Simulation summary

When the (100) surface of Tl2AlInSe4 (I-42m) (4.0 Å film) is calculated with HSE06@PBE, the theoretical smallest direct gap is 1.671 eV. When a (11-20)-cut slab of ordered Cs0.5Rb0.5I (roughly 11 Å in thickness, corresponding to a {110} face of the cubic parent) is calculated with DFT-PBE, the lattice constant a is 9.383 Å, the lattice constant b is 9.404 Å, the mean distance to the nearest neighbour is 3.678 Å and the height between the outermost atoms is 8.086 Å.